Simulation summary

- Co2Ni3 [I4/mmm], (110) surface, 6.9 Å film: EAM (force field) surface energy 2.69 J/m^2
- Ti4CoBi2 [I4/mcm], (101) surface, 6.5 Å film: HSEsol (remark: doubtful: it includes the strain energy of another functional's geometry) surface energy 1.74 J/m^2
- ordered NaBr₀.₂I₀.₈ [I4/mmm, no. 139], (001) surface, slab thickness = 15.8 Å: PET-MAD-S 1.6 (machine-learned potential) surface energy 0.14 J/m^2
- Ag₄Cu [P4/nmm, no. 129], (100) surface, slab thickness = 7.1 Å: r2SCAN meta-GGA surface energy 1.14 J/m^2
- tetragonal potassium borohydride, (100) surface, slab thickness = 4.6 Å: PBEsol+D3(BJ) (remark: doubtful: it includes the strain energy of another functional's geometry) surface energy 0.33 J/m^2
- BeZn₃S₄ [I4̄2m, no. 121], (100) surface, slab thickness = 10.5 Å: r2SCAN+rVV10 surface energy 1.64 J/m^2
- iron chromium sulfide [C2/m, no. 12], (001) surface, slab thickness = 15.3 Å: CHGNet 0.3.0 (machine-learned potential) surface energy 1.28 J/m^2
- sodium chromate [I4̄2m, no. 121], (100) surface, slab thickness = 11.0 Å: r2SCAN+rVV10 surface energy 0.34 J/m^2
- spodumene (LiAlSi₂O₆), (001) surface, slab thickness = 7.4 Å: rigid-ion Morse (force field) surface energy 2.06 J/m^2
- Ti₂Co₆B [Fm3̄m, no. 225], (111) surface, slab thickness = 8.4 Å: r2SCAN meta-GGA (remark: doubtful) surface energy 2.67 J/m^2
- SrCuAs [P6₃/mmc, no. 194], (112̄0) surface, slab thickness = 4.2 Å: r2SCAN+SOC (remark: doubtful: it includes the strain energy of another functional's geometry) surface energy 0.90 J/m^2
- Hf₃Mn₂Pd [P4/mmm, no. 123], (110) surface, slab thickness = 6.7 Å: HSEsol (remark: doubtful: it includes the strain energy of another functional's geometry) surface energy 1.52 J/m^2
- MgTiAu₄ [Cmmm, no. 65], (010) surface, slab thickness = 8.6 Å: MACE-MPA-0 (machine-learned potential) surface energy 1.09 J/m^2
- Ag2HgGeS2Te2 [Fmm2], (110) surface, 9.0 Å film: GGA-PBEsol (remark: doubtful: the cells may differ in a second way, such as a distortion that only some of them made, so their differences needn't come from the stated change) surface energy 0.28 J/m^2
- Au₃Bi₅Sb [P31m, no. 157], (101̄0) surface, slab thickness = 11.7 Å: HSE06 hybrid DFT (remark: doubtful: it includes the strain energy of another functional's geometry) surface energy 0.41 J/m^2
- TiCo₃ [P6₃/mmc, no. 194], (0001) surface, slab thickness = 6.2 Å: PET-OMat-S (machine-learned potential) surface energy 2.23 J/m^2
- Ti₂Ni₂CuAl₅ [P4/mbm, no. 127], (100) surface, slab thickness = 13.0 Å: r2SCAN meta-GGA surface energy 2.07 J/m^2
- ordered BaS₀.₂Se₀.₈ [Immm, no. 71], (100) surface, slab thickness = 6.9 Å: HSE06 hybrid DFT surface energy 0.71 J/m^2
- Ta3W2Mo2 [P-1], (001) surface, 11.9 Å film: TM (remark: doubtful: it includes the strain energy of another functional's geometry) surface energy 3.80 J/m^2
- Ta2C [P-31m], (10-10) surface, 7.8 Å film: GGA-PBEsol surface energy 3.65 J/m^2
- BeCdSe₂ [Pmc2₁, no. 26], (010) surface, slab thickness = 20.9 Å: SevenNet-l3i5 (machine-learned potential) surface energy 0.34 J/m^2
- NbAu₂Zn₃ [P4/mmm, no. 123], (101) surface, slab thickness = 8.3 Å: r2SCAN meta-GGA surface energy 1.34 J/m^2
- SrTaF₇ [P2₁/m, no. 11], (010) surface, slab thickness = 3.6 Å: MS-PBEl (remark: doubtful: it includes the strain energy of another functional's geometry) surface energy 0.24 J/m^2
- Al₃B₂P₄As [Cm, no. 8], (010) surface, slab thickness = 5.3 Å: HSE06 hybrid DFT surface energy 1.02 J/m^2
- Ti₃NbRu₄ [P4/mmm, no. 123], (110) surface, slab thickness = 6.5 Å: GGA-PBEsol surface energy 2.72 J/m^2
- Ir₂Ni [I4/mmm, no. 139], (001) surface, slab thickness = 16.2 Å: GGA-PBEsol surface energy 3.41 J/m^2
- Au3Cu3Ga [P63/m], (10-10) surface, 12.5 Å film: vdW-DF-cx (remark: doubtful: it includes the strain energy of another functional's geometry) surface energy 1.66 J/m^2
- TiNbMo [P3m1], (11-20) surface, 6.7 Å film: HSE03+SOC (remark: doubtful: it includes the strain energy of another functional's geometry) surface energy 2.48 J/m^2
- Au₂GaSb [I4̄2d, no. 122], (110) surface, slab thickness = 9.6 Å: rMS-RPBEl (remark: doubtful: it includes the strain energy of another functional's geometry) surface energy 0.38 J/m^2
- ZrIrP [Pnma, no. 62], (100) surface, slab thickness = 9.7 Å: PET-OMat-S (machine-learned potential) surface energy 2.24 J/m^2
- Zr₄CN₃ [P3̄m1, no. 164], (112̄0) surface, slab thickness = 4.8 Å: GGA-PBEsol surface energy 2.89 J/m^2
- CoPt₈ [I4/mmm, no. 139], (110) surface, slab thickness = 11.7 Å: r2SCAN meta-GGA surface energy 1.97 J/m^2